With GGA-PBEsol, we obtain for ferroelectric TaLiO₃ (uniaxial [0001] strain of +3%) (remark: without LO-TO splitting) an ω_max(Γ) of 891 cm⁻¹. With GGA-PBEsol, we obtain for Al₂CuAsSe₂ [I-4m2] an average electron effective mass of 0.13 m₀. Calculations on NiCo₃NbTa [R3m] with r2SCAN meta-GGA yield a mass density of 11.34 g cm⁻³, an average nearest-neighbor distance ⟨d_NN⟩ of 2.482 Å, a unit-cell edge length a of 4.745 Å, a c lattice constant of 11.47 Å and an average Ni-site bond length (6 nearest neighbors) of 2.352 Å. With AFQMC, we obtain for Al₂CS [I-42d] an E_coh per atom of 5.179 eV atom⁻¹.